Within r2SCAN, the hexagonal Al3PtSi2Y3(10-10) surface [P-62m, hexagonal] (17.8 Å slab) is found to have a DOS near E_F (about ±0.2 eV) of 0.327 states/eV per atom.
The (10-10) surface of NbMnAs [P-62m] (11.1 Å film) was studied in PBEsol (remark: not the ground state; doubtful), where its DOS near E_F (about ±0.2 eV) equals 0.800 states/eV per atom, its spin polarisation in the vicinity of the Fermi level equals -16.74 % and its maximum local spin moment equals 2.962 μB.
The (001) surface of TaSn [P213] (8.1 Å film) was studied in r2SCAN, where its DOS near E_F (about ±0.2 eV) equals 0.495 states/eV per atom.
the hexagonal SbSc2Se(11-20) surface [P-6m2, hexagonal] (9.8 Å slab) was studied in rev-vdW-DF2, where its DOS near E_F (about ±0.2 eV) equals 0.534 states/eV per atom.
Within r2SCAN+rVV10, the tetragonal Ni2P2Yb(100) surface [I4/mmm, tetragonal] (5.8 Å slab) is found to have a DOS near E_F (about ±0.2 eV) of 1.378 states/eV per atom.
The (010) surface of CaLaO4 [Cm] (8.0 Å film) was studied in LDA, where its DOS near E_F (about ±0.2 eV) equals 1.010 states/eV per atom.
the monoclinic C4Hf2NbW(010) surface [C2/m, monoclinic] (7.9 Å slab) was studied in r2SCAN+SOC, where its DOS near E_F (about ±0.2 eV) equals 0.362 states/eV per atom.
the hexagonal IrMg3Y3Zn2(10-10) surface [P-62m, hexagonal] (18.5 Å slab) was studied in r2SCAN, where its DOS near E_F (about ±0.2 eV) equals 1.017 states/eV per atom.
the hexagonal GaSiSr(11-20) surface [P-6m2, hexagonal] (10.4 Å slab) was studied in r2SCAN, where its DOS near E_F (about ±0.2 eV) equals 0.371 states/eV per atom.
the rhombohedral Ag3Au2(10-11) surface [R-3m, rhombohedral] (9.9 Å slab) was studied in PBEsol, where its DOS near E_F (about ±0.2 eV) equals 0.309 states/eV per atom.
tetragonal AuZr8 [I4/mmm, tetragonal] was studied in PBEsol, where its DOS near E_F (about ±0.2 eV) equals 1.324 states/eV per atom.
the hexagonal Al2Ti(10-10) surface [P6_3/mmc, hexagonal] (4.4 Å slab) was studied in PBEsol, where its DOS near E_F (about ±0.2 eV) equals 1.008 states/eV per atom.
the rhombohedral AuBi6Pd3Sb2(0001) surface [R-3, rhombohedral] (4.0 Å slab) was studied in HSE06 (remark: doubtful: the cells may differ in a second way, such as a distortion that only some of them made, so their differences needn't come from the stated change), where its DOS near E_F (about ±0.2 eV) equals 0.367 states/eV per atom.
Within r2SCAN+SOC, cubic IrSn2 [Fm-3m, cubic] is found to have a DOS near E_F (about ±0.2 eV) of 0.403 states/eV per atom and an average v_F of 7.398 10⁵ m/s.
the tetragonal Fe4Rh5Zn(110) surface [P4/mmm, tetragonal] (6.3 Å slab) was studied in HSE06, where its DOS near E_F (about ±0.2 eV) equals 0.304 states/eV per atom, its spin polarisation in the vicinity of the Fermi level equals -44.94 % and its maximum local spin moment equals 3.696 μB.
Within vdW-DF-cx, the tetragonal AlNi2Ti2(100) surface [P4/mbm, tetragonal] (10.1 Å slab) is found to have a DOS near E_F (about ±0.2 eV) of 0.984 states/eV per atom.